crystal, symmetry, system, theory, result
Hf₅MnRh₄, "P4/mmm, #123", "(101) surface plane, thickness t = 9.4 Å", r2SCAN+rVV10, workfunction 3.85 eV
HfSn2Se6, P-3m1, "neutral Se vacancy (site 3 of 3), 36-atom cell", MS0, computed width of the largest electronic gap close to EF 0.367 eV; computed energy gap between occupied and unoccupied states 0.367 eV